[r2SCAN ΔSCF on r2SCAN+rVV10 geometries] hydroxylated wurtzite ZnO(0001) (5.6 bridging OH/nm²), surface Zn atom (bonded to 4 O; 1.2 Å below the adsorbate-free surface's top heavy atom) beside intact adsorbed H2S, at a coverage of 0.92/nm² (remark: its lab check passed, but had no case like this; the slab has an unscreened polarization field; the slab's own field lowers the top's lines by roughly 0.2 eV against the substrate's; at best metastable, as a reacted form is lower; a bond of the surface opens): ΔBE(Zn 2p3/2) vs. the substrate peak = 0.03 eV, initial-state Zn 2p3/2 chemical shift referenced to the substrate signal = -0.20 eV